DFT results

We ran ωB97X-D3(BJ) on gaseous Te(SiMe3)⁺ (triplet, cation of: (trimethylsilyl)tellurium) and found that its Te–Si separation is 2.609 Å.